Calculated properties

r²SCAN+U gives CeYSc2O6 [Pmn21] a formation energy of -3.92 eV/atom.
r²SCAN+rVV10 predicts that MnCrTeSeI [Pnma] has a formation energy of -0.68 eV/atom.
DFT-r2SCAN predicts that BaRh₂B₂ [I4/mmm] has a formation energy of -0.58 eV/atom.
DFT-HSE06 predicts that calcium hexafluorozirconate [Cmcm] has a formation energy of -3.99 eV/atom.
r²SCAN+U+rVV10 predicts that NiPO₂F₃ [Cc] has a formation energy of -2.30 eV/atom.
DFT-r2SCAN gives Rh7B2 [C2/m] a formation energy of -0.17 eV/atom.
DFT-r2SCAN gives Fe₅Co₈Ge₃ [Pm3̄m] a formation energy of -0.20 eV/atom.
DFT-PBE gives Ca₂CdPb [Fm3̄m] a formation energy of -0.51 eV/atom.
DFT-r2SCAN predicts that Co2WSi [Cm] has a formation energy of -0.19 eV/atom.
DFT-r2SCAN gives Rh₂ZnTe [Fm3̄m] a formation energy of -0.13 eV/atom.
DFT-r2SCAN gives CaMgRh₂In₂ [P2₁/m] (NSP calculation) a formation energy of -0.50 eV/atom.
DFT-PBE predicts that PrFeSi [P4/nmm] has a formation energy of -0.55 eV/atom.
r²SCAN+U gives Mg₄Fe₃O₈ [Immm] a formation energy of -2.33 eV/atom.
DFT-r2SCAN gives Hf2GeO6 [P-1] a formation energy of -3.11 eV/atom.
DFT-r2SCAN predicts that Al₂PbAs₂S [P6₃mc] has a formation energy of -0.61 eV/atom.
DFT-PBEsol gives E-phase TiNiSi a formation energy of -0.91 eV/atom.
DFT-r2SCAN gives LuScS3 [Fddd] (no spin) a formation energy of -2.24 eV/atom.
DFT-r2SCAN predicts that MnNiGe [F4̄3m] has a formation energy of -0.25 eV/atom.
DFT-r2SCAN gives VMo₂C₂ [Pbcn] a formation energy of -0.30 eV/atom.
DFT-PBE predicts that BeAl₂Se₄ [I4̄] has a formation energy of -0.83 eV/atom.
DFT-r2SCAN gives Os₄Be₂Si₃ [I4/mmm] a formation energy of -0.29 eV/atom.
DFT-r2SCAN predicts that CsHgBO3 [C2/c] has a formation energy of -1.66 eV/atom.
DFT-r2SCAN predicts that KSrRuO4 [P4/nmm] has a formation energy of -1.94 eV/atom.
DFT-r2SCAN gives LiPt₆B [R3̄] a formation energy of -0.27 eV/atom.